{"formula": "monoclinic TaNb₂Al₉ (100)", "sg": "C2/m", "case": "film 12.8 angstroms in thickness", "xc": "LDA", "work function φ [eV]": 4.04}
{"formula": "TiTaNbMo5", "sg": "Immm", "xc": "SG4", "remark": "doubtful: it includes the strain energy of another functional's geometry", "energy of mixing ΔE_mix (reference states: TiTa₂Mo₅ and TiNb₂Mo₅, both in space group I4/mmm) [meV per atom]": 0.200}
{"formula": "hexagonal CePd₂Zn₃", "sg": "P6/mmm", "case": "Zn-site Ag (AgZn), substitution level 1/18", "xc": "PBEsol", "electronic density of states near the Fermi level (within about 0.4 eV) [states/eV per atom]": 1.833, "spin polarization ratio near the Fermi energy [%]": 43.09, "M_tot per cell [μ_B]": 4.856, "max. atomic spin moment ms [μ_B]": 0.640}
{"formula": "trigonal WTi₂SiC₄", "sg": "P3m1", "case": "W-site Ta (TaW), substitution level 1/4", "xc": "optB86b-vdW", "remark": "doubtful: it includes the strain energy of another functional's geometry", "ΔE_sub [eV]": -1.31}
{"formula": "tetragonal LaTi₂Rh₂ (100)", "sg": "I4/mmm", "case": "film 6.4 angstroms in thickness", "xc": "PBEsol", "electronic density of states near the Fermi level (within about 0.2 eV) [states/eV per atom]": 1.407}
{"formula": "tetragonal CaCu₆As₂", "sg": "P4/mmm", "case": "neutral Cu antisite on the As site (CuAs), supercell of 36 atoms", "xc": "HSE06", "electronic density of states near the Fermi level (within about 0.4 eV) [states/eV per atom]": 0.217}
{"formula": "chalcopyrite AISe (110)", "case": "film 10.7 angstroms in thickness", "xc": "LDA", "ionization energy [eV]": 5.86}
{"formula": "rhombohedral Zr₃Pd₄", "sg": "R3̄", "case": "Pd-site Cu (CuPd) (site 2 of 3), substitution level 1/16", "xc": "HSE06", "electronic density of states near the Fermi level (within about 0.4 eV) [states/eV per atom]": 0.517}